{"compound": "BH2Cl adsorbed on Mo(111)", "method": "optB88-vdW//rev-vdW-DF2", "remark": "the same calculation in rev-vdW-DF2 missed its lab check on binding energies; some starts fell apart, so it may be short-lived", "ΔG_ads (harmonic approximation, 200 °C, 10 Pa) [eV]": -1.27, "ΔG_ads (harmonic approximation, 300 °C, 10 Pa) [eV]": -1.01, "ΔG_ads (harmonic approximation, 400 °C, 10 Pa) [eV]": -0.76}
{"compound": "SiH3Cl adsorbed on Ni/Si-terminated NiSi(010) (axes b < a < c)", "method": "optB88-vdW//rev-vdW-DF2", "remark": "the same calculation in rev-vdW-DF2 missed its lab check on binding energies; some starts fell apart, so it may be short-lived", "ΔG_ads (harmonic approximation, 200 °C, 10 Pa) [eV]": 0.37, "ΔG_ads (harmonic approximation, 300 °C, 10 Pa) [eV]": 0.62, "ΔG_ads (harmonic approximation, 400 °C, 10 Pa) [eV]": 0.86}